DFT results

* amorphous Si0.5Ti0.5O1.22N0.52 on GaN: r²SCAN (remark: a learned potential made the glass) density of the insulating layer 2.801 g cm⁻³, high-frequency dielectric constant of the insulator 3.777
* film of Pd (111) on Al-terminated Ta2AlC (0001) (211 MAX type): r²SCAN+rVV10 (remark: this method failed its lab check) reversible work per unit area to separate the interface into two free surfaces 4.98 J/m^2, Wad (capped at 2γ_metal) 3.78 J/m^2, contact angle (CA) 0 deg
* Hf2Ga/ZnO (000-1) interface: r²SCAN with HSE06 band edges (remark: this method failed its lab check) n-type barrier height -0.42 eV, p-type barrier height 2.92 eV
* monolayer WS2 on Td-MoTe2: r²SCAN+rVV10 with HSE06 band edges (remark: this method failed a lab check: a barrier's change between two contacts, against spectra) n-type barrier height 0.961 eV, p-type barrier height 1.105 eV
* Pm-3n V3Sn (110) on a P-4m2 InGaP2 (100) [zincblende (110)] substrate: r²SCAN+rVV10 with HSE06 band edges (remark: this method failed a lab check: a barrier's change between two metals on one substrate) n-type barrier height 0.70 eV, p-type barrier height 1.08 eV
* 1L SnSe/ZrN (100): r²SCAN+rVV10 with HSE06 band edges (remark: the sheet didn't stay whole; this method failed a lab check: a barrier's change between two contacts, against spectra) n-type barrier height 0.234 eV, p-type barrier height 1.311 eV
* film of P42/n Ag4SiO4 (110) on Cmc21 Si2N2O (110): r²SCAN+rVV10 work per unit area to separate the interface into two free surfaces 2.35 J/m^2, minimum distance across the interface d_min 1.66 Å, interface dipole -1.01 eV
* Im-3m Ra(110) on F-43m InAs(110): r²SCAN+rVV10 minimum distance across the interface d_min 3.25 Å, interface dipole -2.13 eV
* film of Ru (0001) on BN (110) (zinc blende structure): r²SCAN+rVV10 (remark: this method failed its lab check) reversible work per unit area to separate the interface into two free surfaces 2.02 J/m^2, Wad (capped at 2γ_metal) 2.02 J/m^2, contact angle (CA) 112 deg
* film of Im-3m Mo (100) on Fd-3m Lu2Ti2O7 (100): r²SCAN+rVV10 (remark: this method failed a lab check: work of separation) work per unit area to separate the interface into two free surfaces 2.19 J/m^2
* Ga/InP (110) interface: r²SCAN interfacial energy γ 0.52 J/m^2
* O incorporated on the N sublattice at the AlN-on-GaN(0001) interface, 2.85×10¹⁴ cm⁻²: r²SCAN E_rel (N site, GaN interior, main interface site = 0) -0.14 eV, ΔE (replacing N in GaN atomic layer 6, with respect to the main interface site) -0.06 eV, energy on the N site in the fourth atomic layer of GaN relative to the main interface site 0.00 eV, solute energy relative to the main interface site (substituted for N, second atomic layer on the GaN side) 0.09 eV, energy difference ΔE for N-site substitution in the first AlN atomic layer, measured from the main interface site 0.29 eV, E_rel (N site, AlN interior, main interface site = 0) 0.46 eV